Calculated properties

rhombohedral CsAmTe<sub>2</sub> [R-3m] by r²SCAN+rVV10 → interband contribution to ε<sub>2</sub> at 3 eV 3.6, interband contribution to ε<sub>2</sub> at 5 eV 5.6
hexagonal Ir<sub>2</sub>Zn<sub>3</sub>Sn<sub>2</sub> [P6<sub>3</sub>/mmc] by r2SCAN → lightness in the CIE L*a*b* color space 71, a* 0.00, b* coordinate in CIELAB colour space -5, C* (CIELAB color) 5